DFT results

With DFT (LDA), we obtain for a neutral F interstitial (F_i) in cubic AgTeF6 [Fm-3m, No. 225] (32-atom supercell) a density of states N(E) averaged over approximately E_F ± 0.4 eV of 0.385 states/eV per atom.
With hybrid DFT (HSE06), we obtain for a neutral missing Ir atom (V_Ir) in monoclinic IrInO4 [P2/c, No. 13] (24-atom supercell) (remark: doubtful: a missing or small moment may come from starting with too little spin, or none) a density of states N(E) averaged over approximately E_F ± 0.4 eV of 0.405 states/eV per atom.
Calculations on a neutral P interstitial in Y8ZnP3Te4 [R-3m] (32-atom cell) with WC yield a density of states N(E) averaged over approximately E_F ± 0.4 eV of 0.424 states/eV per atom.
Calculations on Li substituting for Co in hcp Co [P63/mmc] (1 in 36) with DFT-PBEsol yield a density of states N(E) averaged over approximately E_F ± 0.4 eV of 1.016 states/eV per atom, a spin polarization near the Fermi level of -44.55 %, a total spin moment m_s of the cell of 55.22 μ_B and a maximum local spin moment of 1.651 μ_B.
Calculations on a neutral P-on-Pd antisite (P_Pd) (4-fold site) in monoclinic La2Pd4P3 [C2, No. 5] (36-atom supercell) with hybrid DFT (HSE06) yield a density of states N(E) averaged over approximately E_F ± 0.4 eV of 0.205 states/eV per atom.
Calculations on a substitutional As impurity at the Ge site (As_Ge) (3-fold site) in monoclinic La3Co2Ge4 [C2/m, No. 12] (1 in every 12 substituted) with DFT (LDA) yield a density of states N(E) averaged over approximately E_F ± 0.4 eV of 0.677 states/eV per atom.
Calculations on a neutral Fr vacancy in Fr2AgF6 [Fm-3m] (36-atom cell) with DFT-PBEsol (remark: doubtful: the average over energy may be far from the value at the Fermi level itself, and can even change the other way) yield a density of states N(E) averaged over approximately E_F ± 0.4 eV of 0.624 states/eV per atom.
Calculations on Zn substituting for Si in Sc4SiAsS2 [P2/m] (1 in 4) with hybrid DFT (HSE06) yield a density of states N(E) averaged over approximately E_F ± 0.4 eV of 0.269 states/eV per atom.
With DFT (r2SCAN), we obtain for monoclinic Mg6RhAg [C2/m, No. 12] a density of states N(E) averaged over approximately E_F ± 0.4 eV of 0.326 states/eV per atom.
With DFT-PBEsol, we obtain for PtCd4 [I4/m] a density of states N(E) averaged over approximately E_F ± 0.4 eV of 0.255 states/eV per atom.
With GAM, we obtain for a neutral missing Y atom (V_Y) in tetragonal Y2Sc4Ge3O2 [I4/mmm, No. 139] (33-atom supercell) a density of states N(E) averaged over approximately E_F ± 0.4 eV of 0.432 states/eV per atom.
Calculations on a neutral Ga-on-Al antisite (Ga_Al) in orthorhombic ordered ScGa2.5Al0.5 [Pbam, No. 55] (32-atom supercell) with r2SCAN+SOC yield a density of states N(E) averaged over approximately E_F ± 0.4 eV of 0.348 states/eV per atom.
Calculations on a neutral Ti-on-Ni antisite in TiNi2Cu [P4/mmm] (32-atom cell) with AM05 yield a density of states N(E) averaged over approximately E_F ± 0.4 eV of 0.658 states/eV per atom, a spin polarization near the Fermi level of 3.86 %, a total spin moment m_s of the cell of 1.766 μ_B and a maximum local spin moment of 0.618 μ_B.
With hybrid DFT (HSE06), we obtain for a substitutional Al impurity at the As site (Al_As) in hexagonal Ti2CAs [P6_3/mmc, No. 194] (dopant: Al, 12.5%) a density of states N(E) averaged over approximately E_F ± 0.4 eV of 0.392 states/eV per atom.
Calculations on a neutral Ni vacancy in La2RhNiB2N2 [P-4m2] (32-atom cell) with r2SCAN+rVV10 yield a density of states N(E) averaged over approximately E_F ± 0.4 eV of 0.325 states/eV per atom.
Calculations on a neutral missing Mg atom (V_Mg) (site 3 of 5) in tetragonal Mg14AgIn [P4/mmm, No. 123] (32-atom supercell) with rVV10 yield a density of states N(E) averaged over approximately E_F ± 0.4 eV of 0.435 states/eV per atom.
Calculations on a substitutional Li impurity at the Cu site (Li_Cu) in tetragonal SrCuGe [P4/nmm, No. 129] (1 in every 8 substituted) with DFT (LDA) yield a density of states N(E) averaged over approximately E_F ± 0.4 eV of 0.524 states/eV per atom.
With DFT (r2SCAN), we obtain for a neutral Rh-on-Zn antisite (Rh_Zn) (next to 4 Rh and 8 Zn) in monoclinic RhCu2Zn5 [C2/m, No. 12] (32-atom supercell) a density of states N(E) averaged over approximately E_F ± 0.4 eV of 0.272 states/eV per atom.
With DFT (r2SCAN), we obtain for a substitutional W impurity at the Nb site (W_Nb) in monoclinic NbAl5 [C2/c, No. 15] (1 in every 6 substituted) (remark: doubtful: the average over energy may be far from the value at the Fermi level itself, and can even change the other way) a density of states N(E) averaged over approximately E_F ± 0.4 eV of 0.239 states/eV per atom.
Calculations on a neutral Ti interstitial in Zr3Ti2Pt3 [P63/mcm] (32-atom cell) with r2SCAN+SOC yield a density of states N(E) averaged over approximately E_F ± 0.4 eV of 0.940 states/eV per atom.
Calculations on a substitutional W impurity at the Sc site (W_Sc) in hexagonal Sc3RuAl3Sn2 [P-62m, No. 189] (1 in every 9 substituted) with HISS+SOC yield a density of states N(E) averaged over approximately E_F ± 0.4 eV of 0.180 states/eV per atom.
With DFT-PBEsol, we obtain for a substitutional Cl impurity at the O site (Cl_O) (site 1 of 4) in orthorhombic Ba4Ru3O10 [Cmce, No. 64] (1 in every 20 substituted) a density of states N(E) averaged over approximately E_F ± 0.4 eV of 0.512 states/eV per atom, a spin polarization near the Fermi level of -9.23 %, a total spin moment m_s of the cell of 2.655 μ_B and a maximum local spin moment of 0.549 μ_B.
With DFT-PBEsol, we obtain for a substitutional Nb impurity at the Ti site (Nb_Ti) in hexagonal Hf3Ti2Sb3 [P6_3/mcm, No. 193] (dopant: Nb, 12.5%) a density of states N(E) averaged over approximately E_F ± 0.4 eV of 0.836 states/eV per atom.
With DFT (r2SCAN), we obtain for orthorhombic Zr2Ta6Rh [Immm, No. 71] a density of states N(E) averaged over approximately E_F ± 0.4 eV of 1.043 states/eV per atom and an energy relative to the composition-weighted average of Zr8Rh and Ta8Rh in their I4/mmm forms of 114.1 meV per atom.
Calculations on a neutral B interstitial (B_i) in orthorhombic ScZrCu10 [Pmmm, No. 47] (24-atom supercell) with HISS yield a density of states N(E) averaged over approximately E_F ± 0.4 eV of 0.389 states/eV per atom.
With r2SCAN+rVV10, we obtain for a neutral missing S atom (Va_S) (site 6 of 7) in trigonal ordered MoVS3.5Se0.5 [P3m1, No. 156] (36-atom supercell) a density of states N(E) averaged over approximately E_F ± 0.4 eV of 0.194 states/eV per atom, a spin polarization near the Fermi level of -46.61 %, a total spin moment m_s of the cell of 5.761 μ_B and a maximum local spin moment of 0.949 μ_B.
With hybrid DFT (HSE06), we obtain for YScSb2 [R-3m] a density of states N(E) averaged over approximately E_F ± 0.4 eV of 0.114 states/eV per atom.
Calculations on a neutral Mg-on-Y antisite (Mg_Y) in cubic Mg2YAu [F-43m, No. 216] (32-atom supercell) with MS1 yield a density of states N(E) averaged over approximately E_F ± 0.4 eV of 0.498 states/eV per atom.
With DFT (r2SCAN), we obtain for a neutral missing U atom (Va_U) in cubic UV2 [Fd-3m, No. 227] (24-atom supercell) (remark: doubtful: the average over energy may be far from the value at the Fermi level itself, and can even change the other way) a density of states N(E) averaged over approximately E_F ± 0.4 eV of 1.777 states/eV per atom.
With HSE03, we obtain for a substitutional Ta impurity at the Nb site (Ta_Nb) in orthorhombic Hf2ZrNbN4 [Pmm2, No. 25] (1 in every 4 substituted) a density of states N(E) averaged over approximately E_F ± 0.4 eV of 0.286 states/eV per atom.
Calculations on Ni substituting for Fe in TiFePt2 [P4/mmm] (1 in 8) with DFT (LDA) yield a density of states N(E) averaged over approximately E_F ± 0.4 eV of 0.655 states/eV per atom, a spin polarization near the Fermi level of -63.98 %, a total spin moment m_s of the cell of 12.89 μ_B and a maximum local spin moment of 2.158 μ_B.
With r2SCAN+SOC, we obtain for a neutral Te vacancy (next to 2 Rh, 1 Ru and 1 Te) in RuRhTe4 [P21/c] (24-atom cell) a density of states N(E) averaged over approximately E_F ± 0.4 eV of 0.379 states/eV per atom.